Crystal, Symmetry, Case, Theory, Remark, Result
TiSi2, Fddd, "dissolved In, rich limits set by the pure elements or spontaneous vacancies, ignoring other compounds", optB86b-vdW on r2SCAN geometries, not checked against measurements, "equilibrium activation energy for diffusion by the interstitial mechanism, relative to its most stable site (Ti-rich limit) 4.39 eV; equilibrium activation energy for diffusion by the interstitial mechanism, relative to its most stable site (Si-rich limit) 3.56 eV"
dititanium nitride (Ti2N), P42/mnm, "Al in solid solution, rich limits set by the pure elements or spontaneous vacancies, ignoring other compounds", r²SCAN, not checked against measurements, "equilibrium activation energy for diffusion by the interstitial mechanism, relative to its most stable site (Ti-rich limit) 2.91 eV; equilibrium activation energy for diffusion by the interstitial mechanism, relative to its most stable site (N-rich limit) 5.12 eV"
diniobium nitride (Nb2N), P-31m, "Ru in solid solution, rich limits set by the pure elements or spontaneous vacancies, ignoring other compounds", optB86b-vdW on r2SCAN geometries, "not checked against measurements; a lower, disordered structure isn't counted; this route is in doubt", "equilibrium activation energy for diffusion by the interstitial mechanism, relative to its most stable site (Nb-rich limit) 4.16 eV; equilibrium activation energy for diffusion by the interstitial mechanism, relative to its most stable site (N-rich limit) 5.74 eV"